Computed values

r²SCAN with half a core hole gives an O atom (neighbours Zn at 1.88 Å (which has 4 O), Zn at 2.07 Å (5 O), Zn at 2.14 Å (4 O), In at 2.22 Å (5 O)) in amorphous InZnO_x (In/Zn = 1/3) (defect-free, quenched sample 1, 1 eV broadening, energy scale calibrated to ZnO's measured peak) (remark: not checked against measurements; a learned potential made the glass) an oxygen K-edge photoabsorption cross section at peak 1 of 4 of 0.90 Mb, a peak absorption cross section at the oxygen K edge (2nd peak out of 4) of 0.76 Mb, an O K-edge XANES peak cross-section (peak 3 of 4) of 0.79 Mb and a cross section at the 4th of 4 maxima in the O K-edge XANES of 0.78 Mb.
LAK with a full core hole on r²SCAN geometries predicts that an O atom (neighbours Zn at 1.92 Å (which has 4 O), In at 2.15 Å (5 O), In at 2.39 Å (6 O), In at 2.41 Å (6 O)) in amorphous In-Zn oxide (In:Zn = 1:1) (defect-free, quenched sample 4, 1 eV broadening, energy scale calibrated to ZnO's measured peak) (remark: not checked against measurements; a learned potential made the glass) has an oxygen K-edge photoabsorption cross section at peak 1 of 3 of 0.99 Mb, a peak absorption cross section at the oxygen K edge (2nd peak out of 3) of 0.70 Mb and an O K-edge XANES peak cross-section (peak 3 of 3) of 0.70 Mb.
LAK with a full core hole on r²SCAN geometries gives an O atom (neighbours Zn at 1.86 Å (which has 4 O), Zn at 1.89 Å (4 O), In at 2.08 Å (5 O)) in amorphous In-Ga-Zn oxide (In:Ga:Zn = 1:1:4) (defect-free, quenched sample 4, 1 eV broadening, energy scale calibrated to ZnO's measured peak) (remark: not checked against measurements; a learned potential made the glass) an oxygen K-edge photoabsorption cross section at peak 1 of 3 of 0.83 Mb, a peak absorption cross section at the oxygen K edge (2nd peak out of 3) of 0.85 Mb and an O K-edge XANES peak cross-section (peak 3 of 3) of 0.35 Mb.
r²SCAN with a full core hole predicts that an O atom (of a hydroxyl; neighbours In at 2.24 Å (which has 6 O), In at 2.28 Å (6 O), In at 2.36 Å (6 O); H at 0.974 Å; 0.97 Å from the defect) at interstitial H (charge +1; as a hydroxyl; nearest metals In at 2.5 Å, In at 2.6 Å, In at 2.7 Å, In at 2.9 Å and In at 3.1 Å) in amorphous 10:1:1 indium-gallium-zinc oxide (1 eV broadening, energy scale calibrated to ZnO's measured peak) (remark: not checked against measurements; a learned potential made the glass; includes a lasting rearrangement of the glass) has an O K-edge XAS cross section at the maximum of the sole peak of 1.50 Mb.
r²SCAN with a full core hole gives an O atom (neighbours Ga at 1.95 Å (which has 5 O), In at 2.04 Å (6 O), In at 2.13 Å (6 O)) in InGaZnO4 with an amorphous structure (defect-free, quenched sample 8, 1 eV broadening, energy scale calibrated to ZnO's measured peak) (remark: not checked against measurements; a learned potential made the glass) an oxygen K-edge photoabsorption cross section at peak 1 of 2 of 0.92 Mb and a peak absorption cross section at the oxygen K edge (2nd peak out of 2) of 1.01 Mb.
LAK with a full core hole on r²SCAN geometries predicts that an O atom (neighbours Zn at 1.95 Å (which has 5 O), Zn at 1.96 Å (4 O), Zn at 2.07 Å (4 O), In at 2.20 Å (4 O); 3.38 Å from the defect) at an O vacancy (charge 0; the missing O was bonded to 2 In and 2 Zn; nearest metals Zn at 1.7 Å, In at 1.7 Å, In at 2.3 Å, Zn at 3.0 Å and Ga at 3.5 Å) in amorphous In-Ga-Zn oxide (In:Ga:Zn = 1:1:2) (1 eV broadening, energy scale calibrated to ZnO's measured peak) (remark: not checked against measurements; a learned potential made the glass; the structure isn't a minimum in HSE06) has an oxygen K-edge photoabsorption cross section at peak 1 of 3 of 1.28 Mb, a peak absorption cross section at the oxygen K edge (2nd peak out of 3) of 0.56 Mb and an O K-edge XANES peak cross-section (peak 3 of 3) of 0.52 Mb.
r²SCAN with half a core hole predicts that an O atom (neighbours Ga at 1.85 Å (which has 4 O), In at 2.12 Å (4 O), In at 2.17 Å (6 O)) in amorphous In-Ga oxide (In:Ga = 3:1) (defect-free, quenched sample 2, 1 eV broadening, energy scale calibrated to ZnO's measured peak) (remark: not checked against measurements; a learned potential made the glass) has an oxygen K-edge photoabsorption cross section at peak 1 of 4 of 0.92 Mb, a peak absorption cross section at the oxygen K edge (2nd peak out of 4) of 1.01 Mb, an O K-edge XANES peak cross-section (peak 3 of 4) of 1.01 Mb and a cross section at the 4th of 4 maxima in the O K-edge XANES of 0.80 Mb.
LAK with a full core hole on r²SCAN geometries predicts that an O atom (neighbours In at 2.13 Å (which has 6 O), In at 2.25 Å (5 O), In at 2.28 Å (6 O), In at 2.30 Å (6 O)) in amorphous 5:1:3 indium-gallium-zinc oxide (defect-free, quenched sample 2, 1 eV broadening, energy scale calibrated to ZnO's measured peak) (remark: not checked against measurements; a learned potential made the glass) has an oxygen K-edge photoabsorption cross section at peak 1 of 4 of 1.02 Mb, a peak absorption cross section at the oxygen K edge (2nd peak out of 4) of 0.79 Mb, an O K-edge XANES peak cross-section (peak 3 of 4) of 0.74 Mb and a cross section at the 4th of 4 maxima in the O K-edge XANES of 0.45 Mb.
r²SCAN with half a core hole predicts that an O atom (neighbours Ga at 1.87 Å (which has 4 O), Zn at 2.01 Å (4 O), In at 2.09 Å (5 O); 2.37 Å from the defect) at an O vacancy (charge +2; the missing O was bonded to 2 In and 1 Zn; nearest metals Zn at 2.1 Å, In at 2.4 Å, In at 2.4 Å, Zn at 3.0 Å and In at 3.3 Å) in amorphous 5:1:6 indium-gallium-zinc oxide (1 eV broadening, energy scale calibrated to ZnO's measured peak) (remark: not checked against measurements; a learned potential made the glass; includes a lasting rearrangement of the glass) has an oxygen K-edge photoabsorption cross section at peak 1 of 3 of 0.76 Mb, a peak absorption cross section at the oxygen K edge (2nd peak out of 3) of 1.38 Mb and an O K-edge XANES peak cross-section (peak 3 of 3) of 0.51 Mb.
r²SCAN with half a core hole predicts that an O atom (neighbours Zn at 1.92 Å (which has 4 O), Zn at 1.94 Å (4 O), Zn at 1.96 Å (4 O), In at 2.17 Å (6 O); 2.98 Å from the defect) at an O vacancy (charge 0; the missing O was bonded to 2 In and 2 Zn; nearest metals In at 1.7 Å, Zn at 2.1 Å, In at 2.2 Å, Zn at 2.6 Å and Ga at 3.2 Å) in amorphous 3:1:1 indium-gallium-zinc oxide (1 eV broadening, energy scale calibrated to ZnO's measured peak) (remark: not checked against measurements; a learned potential made the glass) has an oxygen K-edge photoabsorption cross section at peak 1 of 2 of 1.13 Mb and a peak absorption cross section at the oxygen K edge (2nd peak out of 2) of 0.50 Mb.
r²SCAN with a full core hole predicts that an O atom (neighbours In at 1.99 Å (which has 5 O), In at 2.06 Å (6 O), In at 2.11 Å (6 O)) in amorphous In2O3 (defect-free, quenched sample 3, 1 eV broadening, energy scale calibrated to ZnO's measured peak) (remark: not checked against measurements; a learned potential made the glass) has an oxygen K-edge photoabsorption cross section at peak 1 of 3 of 0.96 Mb, a peak absorption cross section at the oxygen K edge (2nd peak out of 3) of 0.84 Mb and an O K-edge XANES peak cross-section (peak 3 of 3) of 0.39 Mb.
r²SCAN with a full core hole gives an O atom (neighbours Ga at 1.83 Å (which has 4 O), Ga at 1.87 Å (5 O), Ga at 2.19 Å (5 O)) in Ga2O3 with an amorphous structure (defect-free, quenched sample 3, 1 eV broadening, energy scale calibrated to ZnO's measured peak) (remark: not checked against measurements; a learned potential made the glass) an oxygen K-edge photoabsorption cross section at peak 1 of 6 of 1.04 Mb, a peak absorption cross section at the oxygen K edge (2nd peak out of 6) of 0.71 Mb, an O K-edge XANES peak cross-section (peak 3 of 6) of 0.65 Mb, a cross section at the 4th of 6 maxima in the O K-edge XANES of 0.50 Mb, a cross section at the 5th of 6 maxima in the O K-edge XANES of 0.45 Mb and a cross section at the 6th of 6 maxima in the O K-edge XANES of 0.47 Mb.
r²SCAN with half a core hole predicts that an O atom (neighbours Zn at 1.95 Å (which has 4 O), In at 2.09 Å (6 O), In at 2.16 Å (6 O), In at 2.26 Å (6 O)) in amorphous 2:1:2 indium-gallium-zinc oxide (defect-free, quenched sample 2, 1 eV broadening, energy scale calibrated to ZnO's measured peak) (remark: not checked against measurements; a learned potential made the glass) has an oxygen K-edge photoabsorption cross section at peak 1 of 2 of 1.05 Mb and a peak absorption cross section at the oxygen K edge (2nd peak out of 2) of 1.10 Mb.
r²SCAN with half a core hole gives an O atom (neighbours Zn at 1.97 Å (which has 4 O), Zn at 2.00 Å (4 O), In at 2.03 Å (5 O); 2.81 Å from the defect) at an O vacancy (charge 0; the missing O was bonded to 1 In, 2 Ga and 1 Zn; nearest metals Ga at 1.6 Å, Ga at 1.7 Å, Zn at 1.8 Å, In at 2.8 Å and Ga at 3.2 Å) in amorphous 1:3:6 indium-gallium-zinc oxide (1 eV broadening, energy scale calibrated to ZnO's measured peak) (remark: not checked against measurements; a learned potential made the glass) an oxygen K-edge photoabsorption cross section at peak 1 of 4 of 1.11 Mb, a peak absorption cross section at the oxygen K edge (2nd peak out of 4) of 0.76 Mb, an O K-edge XANES peak cross-section (peak 3 of 4) of 0.85 Mb and a cross section at the 4th of 4 maxima in the O K-edge XANES of 0.50 Mb.
r²SCAN with half a core hole predicts that an O atom (neighbours In at 2.08 Å (which has 5 O), In at 2.14 Å (6 O), In at 2.18 Å (6 O)) in amorphous In-Ga oxide (In:Ga = 1:1) (defect-free, quenched sample 1, 1 eV broadening, energy scale calibrated to ZnO's measured peak) (remark: not checked against measurements; a learned potential made the glass) has an oxygen K-edge photoabsorption cross section at peak 1 of 4 of 0.76 Mb, a peak absorption cross section at the oxygen K edge (2nd peak out of 4) of 0.80 Mb, an O K-edge XANES peak cross-section (peak 3 of 4) of 1.06 Mb and a cross section at the 4th of 4 maxima in the O K-edge XANES of 0.47 Mb.
r²SCAN with a full core hole gives an O atom (neighbours Zn at 1.95 Å (which has 4 O), Ga at 1.99 Å (5 O), In at 2.10 Å (5 O)) in amorphous 4:2:3 indium-gallium-zinc oxide (defect-free, quenched sample 2, 1 eV broadening, energy scale calibrated to ZnO's measured peak) (remark: not checked against measurements; a learned potential made the glass) an oxygen K-edge photoabsorption cross section at peak 1 of 4 of 0.97 Mb, a peak absorption cross section at the oxygen K edge (2nd peak out of 4) of 0.65 Mb, an O K-edge XANES peak cross-section (peak 3 of 4) of 0.40 Mb and a cross section at the 4th of 4 maxima in the O K-edge XANES of 0.38 Mb.
LAK with a full core hole on r²SCAN geometries gives the mean spectrum of 8 random O atoms in amorphous 3:1:2 indium-gallium-zinc oxide (defect-free, quenched sample 2, 1 eV broadening, energy scale calibrated to ZnO's measured peak) (remark: not checked against measurements; a learned potential made the glass) an oxygen K-edge photoabsorption cross section at peak 1 of 2 of 0.96 Mb and a peak absorption cross section at the oxygen K edge (2nd peak out of 2) of 0.79 Mb.
r²SCAN with a full core hole predicts that an O atom (neighbours Ga at 1.87 Å (which has 4 O), Ga at 1.92 Å (3 O), In at 2.09 Å (5 O); 2.3 Å from the defect) at an O vacancy (charge 0; the missing O was bonded to 1 In, 1 Ga and 1 Zn; nearest metals Ga at 1.4 Å, Zn at 1.6 Å, In at 2.4 Å, Ga at 3.1 Å and In at 3.4 Å) in amorphous 1:3:2 indium-gallium-zinc oxide (1 eV broadening, energy scale calibrated to ZnO's measured peak) (remark: not checked against measurements; a learned potential made the glass) has an oxygen K-edge photoabsorption cross section at peak 1 of 3 of 1.07 Mb, a peak absorption cross section at the oxygen K edge (2nd peak out of 3) of 0.74 Mb and an O K-edge XANES peak cross-section (peak 3 of 3) of 0.43 Mb.
r²SCAN with half a core hole predicts that an O atom (neighbours Ga at 1.83 Å (which has 5 O), Zn at 1.86 Å (4 O), Zn at 2.00 Å (5 O)) in amorphous 1:2:1 indium-gallium-zinc oxide (defect-free, quenched sample 4, 1 eV broadening, energy scale calibrated to ZnO's measured peak) (remark: not checked against measurements; a learned potential made the glass) has an oxygen K-edge photoabsorption cross section at peak 1 of 2 of 1.29 Mb and a peak absorption cross section at the oxygen K edge (2nd peak out of 2) of 0.60 Mb.
LAK with a full core hole on r²SCAN geometries gives an O atom (neighbours Ga at 1.90 Å (which has 6 O), Zn at 2.02 Å (4 O), In at 2.12 Å (5 O), In at 2.29 Å (6 O)) in amorphous In-Ga-Zn oxide (In:Ga:Zn = 2:1:1) (defect-free, quenched sample 3, 1 eV broadening, energy scale calibrated to ZnO's measured peak) (remark: not checked against measurements; a learned potential made the glass) an oxygen K-edge photoabsorption cross section at peak 1 of 2 of 1.19 Mb and a peak absorption cross section at the oxygen K edge (2nd peak out of 2) of 0.69 Mb.